GGA-PBEsol gives diffusion of B along the Rh(111)–α-quartz SiO2(0001) coincidence boundary, SiO2 being O-terminated (matched at 13:4 surface cells, rotated by 13.9°, SiO2 strained by -1.5% and -1.5%) (remark: the same calculation in r2SCAN missed its lab check; an idealized interface; metastable, as the host can rebuild around the defect; some host atoms leave their sites in the lowest form) an energy of the interstitial B above the most stable state of B there of 1.13 eV.